A complex of a Lu-on-Hf substitution and a Ti-on-Hf substitution (Lu_Hf–Ti_Hf) in monoclinic HfO2 (most stable geometry for each charge state) was studied in DD-r2SCAN (remark: not checked against measurements), where its defect relaxation volume for q = 0 equals 0.0 Å³. C at an interstitial site (C_i) in zinc blende GaAs (most stable geometry for each charge state) was studied in DD-r2SCAN, where its relaxation volume in charge state +1 with the Fermi level at the valence band maximum equals 15.0 Å³, its relaxation volume in charge state +1 with the Fermi level at the conduction band minimum equals 33.3 Å³, its min. slope of formation energy vs. (001) biaxial tensile strain across orientational variants of the defect, q = +1, EF = VBM equals -161 meV/%, its upper bound over defect orientations of the formation energy change per unit tensile biaxial strain in the (001) plane, charge +1, Fermi level at VBM equals 81 meV/%, its strain sensitivity of the defect formation energy under [110] uniaxial tensile stress, signed minimum over orientations (q = +1, Fermi level at VBM) equals -79 meV/% and its strain coefficient of the formation energy (tension positive) for uniaxial loading along [110] with free lateral relaxation, most positive over orientations, charge +1, Fermi level at EV equals 91 meV/%. Within r2SCAN, a complex of an As-on-Si substitution and a Sc-on-Si substitution (As_Si–Sc_Si) in 4H-SiC in P6_3mc, no. 186 (most stable geometry for each charge state) (remark: not checked against measurements) is found to have a defect relaxation volume for q = 0 of 11.7 Å³, a strain derivative of the formation energy in charge state 0 under tensile biaxial strain in the (001) plane of -354 meV/% and a dE_f/dε (uniaxial stress ∥ [100], tensile ε > 0, q = 0) of -142 meV/%. A complex of an Y-on-Hf substitution and H at an interstitial site (Y_Hf–H_i) in ZrHfO4 in Pc, no. 7 (ordered phase of the alloy, minimum-energy defect configuration at each q) was studied in r2SCAN (remark: not checked against measurements), where its defect relaxation volume for q = 0 equals 8.1 Å³, its strain derivative of the formation energy in charge state 0 under tensile biaxial strain in the (001) plane equals -138 meV/% and its dE_f/dε (uniaxial stress ∥ [100], tensile ε > 0, q = 0) equals -41 meV/%.